First-principles data

LaAsTe in Pnma, (102) surface; r²SCAN; surface energy 0.7 J/m2
Ag2CuPO4 in #1; HSE06; calculated least direct gap 2.22 eV; calculated band gap with spin-orbit coupling 1.60 eV
La3Ga5O12 in Ia-3d; PBEsol; volume 13 Å³/atom
MnNi3Ge2 in #11; r2SCAN+rVV10; energy of formation -0.3 eV/atom
Tm2Ni2In in Cmmm, (010) surface; the study of adsorption in the RPA (on RPBE's orbitals and structures); energy of CO on one atom less that at its best other site, in the RPA 0.41 eV
(211)-oriented MgHfCu4 surface in #216; r²SCAN; surface energy 1.8 J/m2
huanzalaite (MgWO4); a search for hops corrected in HSE06 (with a learned potential, which alone relaxed some or all structures); migration barrier for interstitial H along the easiest path, by HSE06 1.021 eV
Ca3ReO6 in P21/c; r²SCAN; density 5.23 g/cm³; energy above competing phases 6 meV/atom; cohesive energy 5.84 eV/atom
realgar (As4S4); HSE06; calculated least direct gap 2.48 eV; calculated band gap with spin-orbit coupling 2.25 eV; vs measured: band gap = 2.4 eV (α-realgar)
(101)-oriented Ac5Te7 surface in #12; r2SCAN+rVV10; surface energy 0.5 J/m2
half-Heusler ScPtSb; r2SCAN, without spin-orbit coupling, averaged at 300 K, over all directions; mean hole mass 0.35 mₑ
(112)-oriented Zr2AlSi2 surface in #71; r²SCAN; surface energy 1.5 J/m2
NbSe in #194; r2SCAN+rVV10; shear modulus 82 GPa; Young's modulus 210 GPa
Ba2Ru7O18 in #2, neutral vacancy on the O sublattice; r²SCAN; energy of a vacancy of the most electronegative element 3.06 eV; change of the net moment by a vacancy 0.01 μB
(100)-oriented K2B4O5(OH)4·H2O surface in #2; r²SCAN; surface energy 0.3 J/m2
ordered Cs1.875Na0.125TaI6 in #8; r2SCAN+rVV10; bulk modulus 14 GPa
Li2Ti4O9 in #165; r²SCAN; depth of the self-trapped hole's level 1.68 eV; hole self-trapping energy 0.571 eV
(001)-oriented ordered Hf0.2Zr0.8C surface in #139; PBEsol; surface energy 1.8 J/m2
(010)-oriented low-temperature Li3AsO4 surface; r2SCAN+rVV10; semilocal electron affinity 1.62 eV; semilocal ionisation energy 6.84 eV
(103)-oriented Y3BiTe2 surface in #71; r²SCAN; work function 3.1 eV
Sc3SbS in #62; r2SCAN+rVV10; shear modulus 53 GPa; Young's modulus 133 GPa
ScAu2Al in Fm-3m, (111) surface; r2SCAN+rVV10; surface energy 1.5 J/m2
In18Mo2SeO36 in #147; HSE06; energy of formation -1.6 eV/atom
ordered AgAlSe1.5S0.5 in #5; a fit to the RPA's screening (on r2SCAN's bands); inverse range of the screening 1.22 Å⁻¹
(101)-oriented Y2Al3Si4 surface in #64, slab: large; BEEF-vdW, on RPBE's structures; adsorption energy of H by BEEF-vdW -0.35 eV; adsorption energy of S by BEEF-vdW -2.32 eV; adsorption energy of H less that of S by BEEF-vdW 1.96 eV
(0001)-oriented Ge3As2Te6 surface in #166; band alignment in G0W0 (on r2SCAN's bands); ionisation energy by G0W0 4.80 eV; electron affinity by G0W0 at the most stable face 4.59 eV
(101)-oriented FeSi2 surface in #64, non-spin-polarized; r²SCAN; surface energy 1.9 J/m2
BaGa2B2O7 in #63; HSE06; calculated least direct gap 6.02 eV; density 4.55 g/cm³; energy above competing phases -7 meV/atom
NbRuSb half-Heusler, face: (1 1 0); a search for surface states (r2SCAN); calculated part of the gap that surface states fill 0.43 eV; calculated reach of filled surface states into the gap 0.11 eV; calculated reach of empty surface states into the gap 0.32 eV
NiAl15Sn8O32 in #1; r²SCAN; density 4.05 g/cm³; energy above competing phases 132 meV/atom; cohesive energy 5.70 eV/atom
(100)-oriented AgPd3S4 surface in #223; r²SCAN; surface energy 0.3 J/m2
Co2Sn13 in #2; r2SCAN+rVV10; energy of formation 0.1 eV/atom